Computed values

| formula | symmetry | method | result |
|---|---|---|---|
| V5Pd | C2/m | r2SCAN | E_f -0.13 eV atom⁻¹ |
| Sc2Ni3 | Cmce | SevenNet-0 (machine-learned potential) | modulus of rigidity (Hill average) 28.24 GPa; Young's modulus (Voigt–Reuss–Hill average) 78.12 GPa; Voigt-Reuss-Hill Poisson ratio ν_VRH 0.383; polycrystalline longitudinal sound velocity 5.085 km/s; transverse acoustic velocity v_T in polycrystalline form 2.213 km/s; Θ_D (elastic) 299.6 K |